According to PET-OMat-S (machine-learned potential), PtInGa [F-43m] has a vL (polycrystal) of 3.336 km s⁻¹, an aggregate shear-wave velocity VS of 1.448 km s⁻¹ and a Debye temperature (elastic) of 177.7 K.
According to PBEsol, SrBaC4N4S4 [C2] has a vL (polycrystal) of 3.642 km s⁻¹, an aggregate shear-wave velocity VS of 1.990 km s⁻¹ and a Debye temperature (elastic) of 244.1 K.
At the PBEsol level, AlGaInAs3 [Imm2] shows a vL (polycrystal) of 4.769 km s⁻¹, an aggregate shear-wave velocity VS of 2.670 km s⁻¹ and a Debye temperature (elastic) of 304.6 K.
At the LDA level, rock-salt CdS [Fm-3m] shows a vL (polycrystal) of 5.008 km s⁻¹, an aggregate shear-wave velocity VS of 2.610 km s⁻¹ and a Debye temperature (elastic) of 325.5 K. When CdS (hexagonal, point group 6mm, P63mc) is measured, the transverse speed of sound is 1800 m/s, or 1.8 km/s (single crystal, shear mode). When CdS (wurtzite, P63mc) is measured, the longitudinal speed of sound is 4.24 km/s and the Debye temperature is 220 K.